When the aqueous cleavage of the Si-O bond of Si(OH)F2-OSiH3 (a cluster model of SiO2) by H2SO4 (3 further explicit waters, etchant at 1 mol/L, its parts already together, associative path) is calculated with ωB97M-V/C-PCM//B3LYP-D4 (remark: this method missed its lab check), the Gibbs energy change ΔG for forming the prereaction complex from the separated reactants at 25 °C is 13.9 kJ/mol, the Gibbs free energy of the first transition state (Si-O bond formation) relative to the separated reactants at 25 °C is 35.0 kJ/mol, the Gibbs free energy of the first intermediate (adduct) relative to the separated reactants at 25 °C is 32.9 kJ/mol, the relative free energy at 25 °C of the adduct formed as the second intermediate, with the sum of the isolated reactants set to zero is 66.9 kJ/mol, the G_rel of the 3rd TS (Si-O bond-breaking step, T = 25 °C, zero at isolated reactants) is 70.0 kJ/mol and the G_rel of the product complex (25 °C, reference: infinitely separated reactants) is 38.5 kJ/mol.
When the aqueous cleavage of the Ge-Ge bond of Ge(GeH3)(SiH3)(OH)-GeH3 (a cluster model of SiGe) by HF (3 further explicit waters, etchant at 1 mol/L, direct path with no adduct) is calculated with LC-ωPBE-D3(BJ)/SMD//B3LYP-D4 (remark: this method missed its lab check), the Gibbs energy change ΔG for forming the prereaction complex from the separated reactants at 25 °C is 16.0 kJ/mol, the free-energy barrier from the separated reactants for Ge–F bond formation and Ge–Ge bond cleavage with 2 hydrogen transfers at 25 °C is 147.4 kJ/mol and the G_rel of the product complex (25 °C, reference: infinitely separated reactants) is 8.7 kJ/mol.
We ran ωB97M-V/SMD//B3LYP-D4 on aqueous Ge–H oxidation of germanium, modeled as a Ge(GeH3)3-H cluster, with peracetic acid as the oxidant (one-step oxidation, [etchant] = 1 M, 3 extra explicit H2O) (remark: this method missed its lab check) and found that its Gibbs energy change ΔG for forming the prereaction complex from the separated reactants at 25 °C is 18.5 kJ/mol and its G_rel of the product complex (25 °C, reference: infinitely separated reactants) is -340.3 kJ/mol.
We ran PBE0-D3(BJ)/SMD//B3LYP-D4 on breaking of the Si–O bond in the SiO2 model compound Si(OSiH3)2(OH)-OSiH3 by the HO2⁻ ion (its O–O bond remaining unbroken) under aqueous conditions (3 added explicit waters, c(etchant) = 1 mol/L, along the associative path) (remark: this method missed its lab check) and found that its Gibbs energy change ΔG for forming the prereaction complex from the separated reactants at 25 °C is -18.4 kJ/mol, its Gibbs free energy of the first transition state (Si-O bond formation) relative to the separated reactants at 25 °C is 40.8 kJ/mol, its free energy ΔG of the reaction intermediate referenced to infinitely separated reactants (adduct, 25 °C) is 10.4 kJ/mol, its ΔG_TS2 relative to the free reactants (Si-O breaking, T = 25 °C) is 50.2 kJ/mol and its G_rel of the product complex (25 °C, reference: infinitely separated reactants) is 6.6 kJ/mol.